DFT results

[r2SCAN+rVV10] CaLaNi4Ge2 (P-6m2): DOS within ~0.2 eV of EF = 0.593 states/eV per atom